PET-OMat-S (machine-learned potential) predicts that HfNi₄Si₄TiZr [Imm2] has a volume of 13.8 Å³/atom.
r2SCAN+D3(BJ)-ATM predicts that IKO₆Pt [P312] has a volume of 15.4 Å³/atom.
DFT (PBEsol) gives Ca3Ga4Si2 [C2/m] a volume of 21.3 Å³/atom.
SevenNet-l3i5 (machine-learned potential) predicts that AgB₂CuF₁₀ [P4] has a volume of 12.6 Å³/atom.
DFT (r2SCAN) gives AlGaInP₃ [Cc] a volume of 22.0 Å³/atom.
DFT (PBEsol) gives V₃W₅ [P4/mmm] a volume of 14.6 Å³/atom.
DFT (r2SCAN) predicts that ordered PbS₀.₆Se₀.₄ [C2/m] has a volume of 27.8 Å³/atom.
DFT (PBEsol) predicts that CoNi₅Pt [R3m] has a volume of 11.3 Å³/atom.